Computed values

formula	symmetry	system	method	remark	result
Sn3GeO8	P2	+1% uniaxial strain along [010]	rigid-ion Morse (force field)	-	strain energy E<sub>s</sub> 0.916 meV per atom; uniaxial tensile stress (negative in compression) 2.616 GPa
kochkarite (PbBi<sub>4</sub>Te<sub>7</sub>)	-	biaxially strained by -1.5% in the (0001) plane	PET-OMAD-S+D3(BJ) (machine-learned potential)	-	strain energy E<sub>s</sub> 2.018 meV per atom; half-trace of the in-plane stress tensor (compression negative) -0.739 GPa
yttrium gallium aluminum nitride (YGaAlN<sub>3</sub>)	#8	ε = +3% along [100], all other strain components zero	PBE	-	strain energy E<sub>s</sub> 8.474 meV per atom; uniaxial tensile stress (negative in compression) 6.986 GPa
GeSi<sub>5</sub>N<sub>8</sub>	#82	+4.5% biaxial strain parallel to (100), zero out-of-plane strain	GFN1-xTB (tight binding)	-	strain energy E<sub>s</sub> 54.70 meV per atom; half-trace of the in-plane stress tensor (compression negative) 16.66 GPa
scandium aluminum nitride (Sc<sub>4</sub>AlN<sub>5</sub>)	#71	+4.5% biaxial strain parallel to (001), zero out-of-plane strain	r2SCAN	-	strain energy E<sub>s</sub> 68.35 meV per atom; half-trace of the in-plane stress tensor (compression negative) 20.46 GPa
thallium titanium sulfide (TlTi<sub>5</sub>S<sub>8</sub>)	#12	biaxially strained by -2.4% in the (001) plane	PET-OMAD-S (machine-learned potential)	-	strain energy E<sub>s</sub> 7.057 meV per atom; half-trace of the in-plane stress tensor (compression negative) -2.841 GPa
ZrO2	P42/nmc	+4.5% shear strain between [001] and [100]	AM05	-	strain energy E<sub>s</sub> 1.635 meV per atom; shear component of the stress tensor 0.982 GPa
tantalum oxide (Ta<sub>2</sub>O<sub>5</sub>)	#59	+2.25% biaxial strain parallel to (001), zero out-of-plane strain	r2SCAN	doubtful: it includes the strain energy of another functional's geometry	strain energy E<sub>s</sub> 17.41 meV per atom
rhombohedral In<sub>2</sub>O<sub>3</sub>	-	biaxially strained by -1% in the (11-20) plane	PET-OMat-S+D3(BJ) (machine-learned potential)	-	strain energy E<sub>s</sub> 1.885 meV per atom; half-trace of the in-plane stress tensor (compression negative) -2.408 GPa
scandium indium yttrium nitride (Sc<sub>4</sub>In<sub>3</sub>YN<sub>8</sub>)	#6	+1.6% biaxial strain parallel to (001), zero out-of-plane strain	r2SCAN	-	strain energy E<sub>s</sub> 8.807 meV per atom; half-trace of the in-plane stress tensor (compression negative) 7.317 GPa
TiO<sub>2</sub>-II	#60	biaxially strained by -1.5% in the (010) plane	Buckingham (force field)	-	strain energy E<sub>s</sub> 5.302 meV per atom; half-trace of the in-plane stress tensor (compression negative) -5.712 GPa
potassium lithium bismuth oxide (KLiBi<sub>2</sub>O<sub>6</sub>)	#155	ε = -3% along [1-100], all other strain components zero	LDA	-	strain energy E<sub>s</sub> -20.23 meV per atom; uniaxial tensile stress (negative in compression) -2.942 GPa
indium aluminum phosphide (InAlP<sub>2</sub>)	#160	biaxially strained by +2% in the (0001) plane	PET-OMat-S (machine-learned potential)	-	strain energy E<sub>s</sub> 8.562 meV per atom; half-trace of the in-plane stress tensor (compression negative) 2.823 GPa
NbSi<sub>2</sub>C<sub>3</sub>	#156	biaxially strained by -2.4% in the (11-20) plane	PET-OMat-S (machine-learned potential)	-	strain energy E<sub>s</sub> 18.42 meV per atom; half-trace of the in-plane stress tensor (compression negative) -10.56 GPa
NiFe	Pmmn	+2% biaxial strain in the (001) plane	PET-OMat-S (machine-learned potential)	-	strain energy E<sub>s</sub> 8.348 meV per atom; half-trace of the in-plane stress tensor (compression negative) 5.820 GPa
In5P3As2	R3m	+2.4% biaxial strain in the (0001) plane, other dimensions held	PBEsol	-	strain energy E<sub>s</sub> 13.28 meV per atom; half-trace of the in-plane stress tensor (compression negative) 3.184 GPa
Li<sub>2</sub>CoGeO<sub>4</sub>	#10	+1% [010] uniaxial strain	PET-OMat-S (machine-learned potential)	-	strain energy E<sub>s</sub> 0.676 meV per atom; uniaxial tensile stress (negative in compression) 2.338 GPa
iron iridium nickel germanide (FeIr<sub>2</sub>Ni<sub>4</sub>Ge)	#123	biaxially strained by -1% in the (100) plane	MACE-MPA-0 (machine-learned potential)	-	strain energy E<sub>s</sub> 2.938 meV per atom; half-trace of the in-plane stress tensor (compression negative) -3.845 GPa
sodalite-type Ca<sub>4</sub>Al<sub>6</sub>O<sub>13</sub>	-	-3% biaxial strain parallel to (001), zero out-of-plane strain	PET-MAD-S 1.6 (machine-learned potential)	-	strain energy E<sub>s</sub> 19.45 meV per atom; half-trace of the in-plane stress tensor (compression negative) -7.443 GPa
hafnium platinum selenide (HfPtSe<sub>4</sub>)	#10	biaxially strained by +1.2% in the (100) plane	SevenNet-0+D3(BJ) (machine-learned potential)	-	strain energy E<sub>s</sub> 1.579 meV per atom; half-trace of the in-plane stress tensor (compression negative) 0.966 GPa
tetragonal HfO<sub>2</sub>	-	biaxially strained by +2% in the (110) plane	WC	-	strain energy E<sub>s</sub> 11.91 meV per atom; half-trace of the in-plane stress tensor (compression negative) 8.211 GPa
lanthanum silver antimonide (LaAgSb<sub>2</sub>)	#129	+2.4% biaxial strain parallel to (100), zero out-of-plane strain	r2SCAN	-	strain energy E<sub>s</sub> 13.36 meV per atom; half-trace of the in-plane stress tensor (compression negative) 3.165 GPa
hafnium zirconium nitride (Hf<sub>3</sub>Zr<sub>2</sub>N<sub>5</sub>)	#12	-2.4% [001] uniaxial strain	LAK	doubtful: it includes the strain energy of another functional's geometry	strain energy E<sub>s</sub> 13.69 meV per atom
SD-Li<sub>2</sub>PNO<sub>2</sub>	-	+3% biaxial strain parallel to (010), zero out-of-plane strain	r2SCAN	-	strain energy E<sub>s</sub> 12.23 meV per atom; half-trace of the in-plane stress tensor (compression negative) 6.443 GPa
PbSiGe<sub>2</sub>	#25	+4.5% [100] uniaxial strain	PBE	-	strain energy E<sub>s</sub> 11.67 meV per atom; uniaxial tensile stress (negative in compression) 2.987 GPa
indium gallium aluminum nitride (InGaAlN<sub>3</sub>)	#8	+1% [100] uniaxial strain	SevenNet-0 (machine-learned potential)	-	strain energy E<sub>s</sub> 0.821 meV per atom; uniaxial tensile stress (negative in compression) 2.072 GPa
MnCoNi<sub>6</sub> intermetallic	#123	+2% [001] uniaxial strain	MEAM (force field)	-	strain energy E<sub>s</sub> 1.994 meV per atom; uniaxial tensile stress (negative in compression) 2.909 GPa
LaAlO3	I4/mcm	+3% uniaxial strain along [001]	PET-MAD-S 1.6 (machine-learned potential)	-	strain energy E<sub>s</sub> 6.921 meV per atom; uniaxial tensile stress (negative in compression) 6.654 GPa
LaB6	Pm-3m	+3% biaxial strain in the (001) plane	PET-OMat-S (machine-learned potential)	-	strain energy E<sub>s</sub> 26.53 meV per atom; half-trace of the in-plane stress tensor (compression negative) 13.10 GPa
In<sub>2</sub>PAs	#115	biaxially strained by -2% in the (100) plane	LDA	-	strain energy E<sub>s</sub> 8.345 meV per atom; half-trace of the in-plane stress tensor (compression negative) -2.552 GPa
tungsten molybdenum sulfide (WMoS<sub>4</sub>)	#6	+2.25% biaxial strain parallel to (001), zero out-of-plane strain	MACE-MPA-0+D3(BJ) (machine-learned potential)	-	strain energy E<sub>s</sub> 18.10 meV per atom; half-trace of the in-plane stress tensor (compression negative) 6.845 GPa
calcium copper oxide (CaCuO<sub>2</sub>)	#123	biaxially strained by -3% in the (100) plane	PET-MAD-S 1.6 (machine-learned potential)	-	strain energy E<sub>s</sub> 17.09 meV per atom; half-trace of the in-plane stress tensor (compression negative) -8.487 GPa